According to MACE-MPA-0 (machine-learned potential), monoclinic Ta4W4Mo3 (#12) has a K0 of 309 GPa. At the SevenNet-l3i5 (machine-learned potential) level, SrPdSb (I41md) shows a K0 of 60 GPa. According to PET-OMAD-S (machine-learned potential), La4Cs4Se3STe4 (R3m) has a K0 of 28 GPa. According to GGA-PBEsol, rhombohedral RhPt2Zn (#166) has a K0 of 243 GPa. At the GGA-PBEsol level, tetragonal TaPt (#129) shows a K0 of 254 GPa. According to MACE-MPA-0 (machine-learned potential), monoclinic Rh3Ni2CuAl6 (#12) has a K0 of 180 GPa. At the GGA-PBEsol level, tetragonal Cr5Al (#123) (remark: doubtful) shows a K0 of 186 GPa. According to r²SCAN, cubic TiAuAl (#216) has a K0 of 131 GPa. According to r²SCAN, CsHO (Cmc21) has a K0 of 22 GPa. At the PET-OMat-S (machine-learned potential) level, hexagonal YMnC2 (#194) shows a K0 of 125 GPa. According to r²SCAN, MgGaAlSe2S2 (C2) has a K0 of 42 GPa. At the Stillinger-Weber (force field) level, orthorhombic ordered Hg0.4Zn0.6Se (#44) shows a K0 of 59 GPa.